Simulation summary

formula  symmetry  system  functional  result
Sr3Ga2O6  I4/mmm  neutral O vacancy, O-rich  r²SCAN+rVV10  energy of formation 4.81 eV
AgAlSeS  Cc, No. 9  -  DFT-HSE06  calculated minimum direct band gap 2.68 eV; calculated band-gap energy (incl. SOC) 2.66 eV; ρ_calc 4.43 g/cm^3; formation energy ΔEcp relative to the most competing phases 4 meV per atom